Simulation summary

DFT (r2SCAN) gives ZnO (P63mc) with Ti on 6.25% of the Zn sites (2.6×10²¹ cm⁻³) (periodic array of neutral dopants, at the undoped r2SCAN lattice, site symmetry m) (remark: not checked against measurements; another form is close in energy, and other methods may prefer it) a mean nearest-neighbor distance of Ti of 1.947 Å, a shortest nearest-neighbor distance of Ti of 1.913 Å, a longest nearest-neighbor distance of Ti of 1.972 Å, a displacement of Ti from the lattice site of 0.12 Å, a magnetic moment per dopant of 1.03 μB and a mean nearest-neighbor distance of the replaced atom in the undoped host of 1.973 Å. DFT (r2SCAN) predicts that heavily titanium-doped 3C-SiC (F-43m) with 1.56% silicon-site substitution (7.6×10²⁰ cm⁻³) (periodically repeated neutral impurity with -43m point symmetry, at the pure host's r2SCAN lattice constants) (remark: not checked against measurements) has a mean nearest-neighbor distance of Ti of 1.999 Å, a displacement of Ti from the lattice site of 0.00 Å and a mean nearest-neighbor distance of the replaced atom in the undoped host of 1.887 Å.